r2SCAN+rVV10 run on triclinic Ge2Se5Si3 (space group P-1) finished: formation energy = -0.34 eV per atom
r2SCAN meta-GGA run on LiBe4BN4 (space group Pmmn) finished: formation energy = -1.00 eV per atom
r2SCAN meta-GGA run on triclinic AgMg2O8P2 (space group P-1) finished: formation energy = -2.37 eV per atom
r2SCAN meta-GGA run on monoclinic O6SiSnZr (space group C2/m) finished: formation energy = -2.86 eV per atom
r2SCAN+rVV10 run on triclinic PtS4Sc2 (space group P-1) finished: formation energy = -1.60 eV per atom
r2SCAN meta-GGA run on Th3P4-type S4Sm3 finished: formation energy = -2.33 eV per atom
r2SCAN meta-GGA run on trigonal Au2TcTl5 (space group P321) finished: formation energy = 0.03 eV per atom
r2SCAN+rVV10 run on orthorhombic C2N4Zr (space group Pbcn) finished: formation energy = -0.60 eV per atom
r2SCAN+rVV10 run on orthorhombic BiCu2V (space group Pmm2), no spin finished: formation energy = 0.05 eV per atom
r2SCAN meta-GGA run on orthorhombic Mg3S5Sr2 (space group Cmc21) finished: formation energy = -1.96 eV per atom
r2SCAN meta-GGA run on tetragonal Fe2GaIr (space group P4/mmm) finished: formation energy = -0.24 eV per atom
r2SCAN meta-GGA run on rhombohedral Mg4N4Ta (space group R-3m) finished: formation energy = -0.95 eV per atom